Simulation summary

| formula | symmetry | system | functional | remark | low-field ordinary Hall constant at 295 K for a field applied along the a direction (positive if hole-like) [×10⁻¹⁰ m³/C] | ordinary RH (B ∥ b, B → 0, 295 K) [×10⁻¹⁰ m³/C] | low-field ordinary Hall coeff. (295 K, B ∥ c, n-type negative) [×10⁻¹⁰ m³/C] | ordinary Hall coefficient R0 in the weak-field limit at 295 K, averaged over directions (negative for electron-like carriers) [×10⁻¹⁰ m³/C] |
|---|---|---|---|---|---|---|---|---|
| CrB-type SiY | Cmcm, orthorhombic | crystal structure from r2SCAN, cell edges c, a, b in order of increasing length | LAK + Boltzmann transport with a constant mean free path | the same calculation in r2SCAN missed its lab check; so anisotropic that a polycrystal's value can lie far from the mean | 0.270 | 2.77 | 0.800 | 1.28 |